First-principles data

Crystal & Space group & Theory & Remark & E_mix (ref. SrPbTi₂O₆ and SrPbZr₂O₆, both P4mm) [meV per atom] \\
\hline
orthorhombic SrPbZrTiO₆ & Pmm2, orthorhombic & MACE-MPA-0+D3(BJ) (machine-learned potential) & doubtful: the cell and its end members may not have kept one structure & 3.940 \\